Simulation summary

(101) surface of α-cristobalite SiO₂ with 4.9 Q³ silanols/nm², band of the bend of CH bonded to two C and Hf (mixed with the C-C stretch of CH bonded to two C and Hf; the 2nd highest in wavenumber of 5 such; 4 modes per cell) at the reacting site after the step O-H* + Hf(MeCp)2Me(OMe) → O-Hf(MeCp)2(OMe)* + CH4, 1.6 nm² per periodic cell by GGA-PBEsol (remark: such values missed their lab check in r2SCAN+rVV10; another conformer than in r2SCAN+rVV10; the product may have lower forms) → ω_harm (intensity-weighted mean) 1035 cm^-1
m-HfO₂(001), aminated, with bridging NH₂ and bridging OH densities of 3.8 and 3.8 per nm² respectively, band of the Hf-Cl stretch of Cl bonded to Hf (the lower in wavenumber of 2 such; one mode per cell) at the reacting site after the step N-H* + HfCl4 → N-HfCl3* + HCl, 1.1 nm² per periodic cell by r2SCAN+rVV10 (remark: such values missed their lab check in r2SCAN+rVV10; the product may have lower forms; less sure, as it couples to atoms that were held) → harmonic frequency 319 cm^-1, harmonic vibrational frequency upon H-to-D isotopic substitution 318 cm^-1
wurtzite gallium nitride in P6₃mc, phosphorus–vacancy complex (P_N–V_N), charge +3, Cs symmetry, local vibrational mode: the highest of 3, in a phonon gap by RPBE at r2SCAN's lattice (remark: its lab check passed, but had no case like this) → harmonic vibrational frequency 502 cm^-1
otherwise H-passivated Si(001)-(2×1) surface, band of the Ge-B stretch of BH2 bonded to Ge and Si (mixed with the wag of BH2 bonded to Ge and Si; bend of SiH bonded to B and two Si; the higher in wavenumber of 2 such; one mode per cell) at the reacting site after the step BH3(g) → BH2* + H* (at the two atoms of one dimer (bare Si and bare Ge)), 2.4 nm² per periodic cell by GGA-PBEsol (remark: other bonds also changed, which the equation doesn't show; the product may have lower forms) → harmonic frequency 584 cm^-1
OH-terminated amorphous InGaZnO₄ (6.9 OH nm⁻²), band of the O-H stretch of hydrogen-bonded OH bonded to In and Zn (one mode per cell) at the reacting site before the step O-H* + O-SiH2(NHtBu)* → (O)2SiH2* + tBuNH2 (earlier: SiH2(NHtBu)2 binds at O-H and loses NHtBu as tBuNH2), 1.2 nm² per periodic cell by r2SCAN+rVV10 (remark: such values missed their lab check in r2SCAN+rVV10; one small patch, and a learned potential made the glass) → harmonic frequency 3653 cm^-1, harmonic vibrational frequency upon H-to-D isotopic substitution 2660 cm^-1
β-Si3N4(0001) with 6.0 NH2 and 6.0 NH per nm², band of the antisymmetric N-H stretch of weakly hydrogen-bonded NH2 bonded to Hf and Si (the lower in wavenumber of 2 such; one mode per cell) at the reacting site after the step N-H* + N-HfCl3* → (N)2HfCl2* + HCl (earlier: HfCl4 binds at N-H and loses Cl as HCl), 1.5 nm² cell by rev-vdW-DF2 (remark: such values missed their lab check in r2SCAN+rVV10; the product may have lower forms) → harmonic frequency 3384 cm^-1